Q: What does DFT (r2SCAN) give for interstitial Cu at the Ga core of the 30° Shockley partial in GaSb in F-43m (Burgers vector 1/6⟨112⟩, line along ⟨110⟩, glide plane (111), core structure: glide set, with its core atoms paired along the line, one defect per 17.3 Å of line)?
A: The nearest-neighbour distance of Cu in the bulk, charge state +1 is 2.59 angstrom and the Löwdin charge of Cu in the bulk, charge state +1 is 0.77 e.